## amorphous InGaZnO4 of low density (5.53 g/cm³), Zn atom (bonded to 4 O; 3.51 Å from the defect) at an O vacancy (charge 0; the missing O was bonded to 2 In and 1 Zn; nearest metals In at 1.6 Å, In at 1.9 Å, Zn at 3.4 Å, Zn at 3.4 Å and Zn at 3.5 Å)
LAK on r2SCAN geometries results
remark: such values missed their lab check; a learned potential made the glass
C_Q(⁶⁷Zn): -12.4 MHz